DFT results

With GLLB-SC, we obtain for monoclinic Pb₂CN₂Br₂ (C2/m) an effective mass of electrons of 0.61 m_0.
Calculations on orthorhombic Rb₂CdFCl₃ (Immm) with LDA yield an effective mass of electrons of 0.45 m_0.
With vdW-DF2, we obtain for a sheet of CaPb2O2Cl2 (C2/m) (2 layers) an effective mass of electrons of 0.46 m_0.
Calculations on cubic NaSrAs (F4̄3m) with SOGGA yield an effective mass of electrons of 0.17 m_0.
Calculations on a two-dimensional crystal of rhombohedral chromic chloride (1 monolayer) with rev-vdW-DF2 (remark: doubtful) yield an effective mass of electrons of 3.22 m_0.
Calculations on monoclinic BaAg₂GeSeS₃ (Cm) with PBEsol yield an effective mass of electrons of 0.18 m_0.
With r2SCAN, we obtain for monoclinic Cd₂Si₂P₃As (C2) an effective mass of electrons of 0.34 m_0.
With HISS, we obtain for MgPbSSe (P-6m2) (remark: doubtful) an effective mass of electrons of 0.62 m_0.
Calculations on tetragonal Mg₂GeSe₄ (I4̄2m) with r2SCAN yield an effective mass of electrons of 0.74 m_0.
Calculations on monoclinic In₂AlGa₃Se₆ (Cm) with rev-vdW-DF2 yield an effective mass of electrons of 0.22 m_0.
Calculations on Y4N2S2Se (C2/m) with HISS yield an effective mass of electrons of 0.93 m_0.
Calculations on tetragonal Lu₂Sc₂Cu₄O₄SeS₃ (I4mm) with r2SCAN yield an effective mass of electrons of 1.75 m_0.
With r2SCAN, we obtain for orthorhombic La₂OSe₂ (Cmcm) an effective mass of electrons of 0.57 m_0.
Calculations on tetragonal Rb₂AsOF₅ (I4mm) with PBEsol yield an effective mass of electrons of 0.83 m_0.
With r²SCAN+D3(BJ), we obtain for a two-dimensional crystal of 4H-cadmium dibromide (1 monolayer) an effective mass of electrons of 0.38 m_0.
With HSE06, we obtain for SnGePt2O8 (Immm) an effective mass of electrons of 0.29 m_0.
With r2SCAN, we obtain for monoclinic Y₂In₄O₉ (Cm) an effective mass of electrons of 0.26 m_0.
Calculations on rhombohedral B₅P₂AsSb₂ (R3m) with r2SCAN yield an effective mass of electrons of 0.30 m_0.
Calculations on tetragonal Cs₂AuBr₇ (I4/mmm) with PBEsol yield an effective mass of electrons of 0.28 m_0.
With r2SCAN, we obtain for orthorhombic Al₂NP (Pmc2₁) an effective mass of electrons of 0.26 m_0.
Calculations on monoclinic MgZn₄SeS₄ (Cm) with r2SCAN yield an effective mass of electrons of 0.19 m_0.
Calculations on orthorhombic Bi₃Sb₅O₄S₈ (Imm2) with r²SCAN+D4 (remark: doubtful: the gap is so narrow that the bands may be inverted) yield an effective mass of electrons of 0.26 m_0.
With WC, we obtain for monoclinic Mg₃HfTi₂N₆ (C2/m) (remark: doubtful) an effective mass of electrons of 0.40 m_0.
With PBEsol, we obtain for ScIn2GaO6 (R3) an effective mass of electrons of 0.27 m_0.